Calculated properties

Calculations on InAs [F-43m] (under a constant hydrostatic tension of 2 GPa, in tension along [111], other stresses relaxed, stress and strain counted from the hydrostatic state) with r2SCAN yield a strain enthalpy at 1% tensile strain of 0.8 meV/atom, a strain enthalpy at 2.5% tensile strain of 5.0 meV/atom, a strain enthalpy at 5% tensile strain of 19.2 meV/atom, a strain enthalpy at 7.5% tensile strain of 41.8 meV/atom, a strain enthalpy at 10% tensile strain of 71.0 meV/atom and a strain enthalpy at 12.5% tensile strain of 104.9 meV/atom.
Calculations on RuSi [Pm-3m, #221] (under a constant hydrostatic pressure of 8 GPa, in tension along [111], other stresses relaxed, stress and strain counted from the hydrostatic state) with r2SCAN (remark: past the first instability in r2SCAN) yield a strain enthalpy at 10% tensile strain of 80.1 meV/atom, a strain enthalpy at 12.5% tensile strain of 117.4 meV/atom, a strain enthalpy at 15% tensile strain of 157.6 meV/atom, a strain enthalpy at 17.5% tensile strain of 199.5 meV/atom, a strain enthalpy at 20% tensile strain of 242.0 meV/atom and a strain enthalpy at 22.5% tensile strain of 284.5 meV/atom.
Calculations on NZr [Fm-3m, #225] (under a constant hydrostatic pressure of 8 GPa, in tension along [100], other stresses relaxed, stress and strain counted from the hydrostatic state) with r2SCAN (remark: past the first instability in r2SCAN) yield a strain enthalpy at 10% tensile strain of 146.8 meV/atom, a strain enthalpy at 12.5% tensile strain of 209.6 meV/atom, a strain enthalpy at 13.4% tensile strain of 233.9 meV/atom, a strain enthalpy at 15% tensile strain of 273.1 meV/atom and a strain enthalpy at 17.5% tensile strain of 335.4 meV/atom.